Crystal; System; Theory; N effective coordination number; Mean bond length at N sites [angstrom]
layered hexagonal (held flat) AlN with In on 8.33% of the cation sites and Gd on 8.33% of the cation sites; stress-free, one quasi-random Al40In4Gd4N48 cell; r²SCAN+rVV10; 4.1; 1.974
rock salt AlN with Be on 12.5% of the cation sites and Hf on 12.5% of the cation sites; stress-free, one quasi-random Al36Be6Hf6N48 cell; r²SCAN+rVV10; 5.2; 2.007
Mg/Ta co-doped zinc-blende GaN (4.17% Mg and 2.08% Ta, as fractions of cation sites); cell and ions relaxed to zero stress, single Ga₄₅Mg₂TaN₄₈ SQS cell; r²SCAN+rVV10; 4.0; 1.949
GaN:Ca,Nb (33.3 and 16.7 cat%, respectively), layered hexagonal structure with the layers fixed flat; cell and ions relaxed to zero stress, single Ga₂₄Ca₁₆Nb₈N₄₈ SQS cell; r²SCAN+rVV10; 3.7; 2.066
AlN:Ga,La (16.7 and 16.7 cat%, respectively), layered hexagonal structure with the layers fixed flat; cell and ions relaxed to zero stress, single Al₃₂Ga₈La₈N₄₈ SQS cell; r²SCAN+rVV10; 3.6; 1.963
GaN:Li,Si (4.17 and 8.33 cat%, respectively), layered hexagonal structure with the layers fixed flat; cell and ions relaxed to zero stress, single Ga₄₂Si₄Li₂N₄₈ SQS cell; r²SCAN+rVV10; 3.6; 1.923